| compound | system | theory | interatomic distance in the Zn–O bond to the surface before momentum transfer [Å] | mean length of its Zn-F bonds to the surface before the kick [Å] | interatomic distance in the F–Zn bond to the surface before momentum transfer [Å] | pre-kick Zn-F bond length in the group [Å] | total Bader charge of the group before recoil [e] | Bader charge on the kicked Zn atom before the kick [e] |
|---|---|---|---|---|---|---|---|---|
| ZnO(10-10) (wurtzite), bare then modified, O ⟶ 2 F at 4.5 nm⁻² | recoil ejection of ZnF from the surface, kick along the outward normal to the group ZnF as a whole with ligands that it shared with its neighbours, which has 1 Zn-O, 4 Zn-F and 1 F-Zn bonds to the surface and whose Zn lies 0.88 Å below the highest atom, 1.34 nm² cell at 0 K | r²SCAN | 2.27 | 2.07 | 1.94 | 1.97 | 0.74 | 1.49 |